Computed values

Ca2Cu3NiAs4 (space group P-4m2), Fe-for-Cu substitution (4-fold site), 1 in 12 / PBEsol / electronic DOS in a window of about ±0.4 eV centered on the Fermi energy: 0.406 states/eV per atom / spin polarization around the Fermi energy: -1.01 % / total spin magnetic moment of the cell: 2.732 Bohr magnetons / max. atomic spin moment m_s: 2.148 Bohr magnetons
A15 Cr3Pt, Sn-for-Pt substitution, 25% Sn / PBEsol / electronic DOS in a window of about ±0.4 eV centered on the Fermi energy: 1.150 states/eV per atom